Al1 Ba1 Pd1 Sr1 [R3m]
functional: r2SCAN meta-GGA
cell volume per atom: 37 Å^3/atom

AgCuZnSnTe4 [I-4], Ga substituting for Zn, 1 in 5
functional: MS1
remark: doubtful: it includes the strain energy of another functional's geometry
ΔE_sub: 0.3 eV

Pb1 Se2 Sn1 [P4/nmm], (100)-oriented surface, 8.7 Å thick
functional: HSE06 hybrid DFT
EA: 3.5 eV

ScPd6Sn2 [P-62m]
functional: SCAN+rVV10
DOS within ~0.2 eV of EF: 0.280 states/eV per atom

Co2PtNi [I4/mmm], (100) surface, 5.4 Å film
functional: WC
work function φ: 4.8 eV

Mo3 S1 Se6 Te1 V1 [Pm]
functional: DFT-LDA
remark: doubtful: it includes the strain energy of another functional's geometry
ΔHf: -0.7 eV per atom

Ca1 Ga1 Pt2 Si1 [P4/nmm], (100)-oriented surface, 6.2 Å thick
functional: HSE12s
calculated Eg: 0.0 eV

Mo2 Ta1 [P4/mmm], (110)-oriented surface, 4.5 Å thick
functional: LDA (VWN)
calculated Eg: 0.0 eV

C7 Hf5 Ti2 [P-1], P dopant on a C site (site 2 of 4), 1 in every 14 substituted
functional: HISS
DOS within ~0.4 eV of EF: 0.099 states/eV per atom

Hf4 P1 Si1 [P4/mcc], (101)-oriented surface, 4.0 Å thick
functional: HSE06 hybrid DFT
remark: doubtful: it includes the strain energy of another functional's geometry
surface energy per unit area: 2.1 J/m²

Br1 Cl1 H1 Tl1 [Cm], (010)-oriented surface, 15.0 Å thick
functional: optB88-vdW
EA: 2.5 eV

Au4Al [P213]
functional: r2SCAN meta-GGA
DOS within ~0.4 eV of EF: 0.250 states/eV per atom

SmOF (samarium oxide fluoride) [Pnma], (010)-oriented surface, 3.7 Å thick
functional: DFT (PBEsol)
EA: 5.0 eV

Ir6 Ti5 Zn1 [Immm], (001)-oriented surface, 6.2 Å thick
functional: r2SCAN meta-GGA
calculated Eg: 0.0 eV

ScCo2 [Fd-3m], neutral Sc-on-Co antisite, 24-atom cell
functional: DFT (PBEsol)
DOS within ~0.4 eV of EF: 1.152 states/eV per atom
spin polarization near the Fermi level: -29.53 %
net spin magnetic moment per cell: 9.075 μB
largest on-site spin moment: 0.898 μB

Ca1 N2 Ta1 [R-3m], (10-10)-oriented surface, 4.5 Å thick
functional: rev-vdW-DF2
work function φ: 3.2 eV

Ge1 Mn2 [P6_3/mmc], (10-10)-oriented surface, 3.6 Å thick
functional: HISS
remark: doubtful: it includes the strain energy of another functional's geometry
surface energy per unit area: 0.3 J/m²

Ir1 O4 Rb4 [I4/m], (100)-oriented surface, 4.1 Å thick
functional: r2SCAN meta-GGA
remark: not the ground state
surface energy per unit area: 0.5 J/m²

Cd1 Hg2 S1 Se2 [Cmc2_1], (100)-oriented surface, 6.4 Å thick
functional: vdW-DF2
EA: 4.9 eV

Ru2 Si1 [C2/m], neutral Ru vacancy (12-fold site), in the silicon-rich limit, using a cell of 36 atoms
functional: PET-OMat-S (machine-learned potential)
defect formation energy: 1.9 eV

O6 Ta1 Ti2 [P4_2/mnm]
functional: HSE06 hybrid DFT
DOS within ~0.4 eV of EF: 0.026 states/eV per atom
spin polarization near the Fermi level: 99.14 %
largest on-site spin moment: 0.379 μB

Ni1 Pt1 W1 [I4mm]
functional: DFT (PBEsol)
cell volume per atom: 14 Å^3/atom

Ti2TaNbC4 [Pmmm], neutral C vacancy (next to 2 Ta and 4 Ti), 32-atom cell, from the pure elements
functional: r2SCAN+SOC
remark: doubtful: it includes the strain energy of another functional's geometry
defect formation energy: 1.0 eV

Hf3 Se6 Te2 Zr1 [Cm]
functional: rVV10
cell volume per atom: 27 Å^3/atom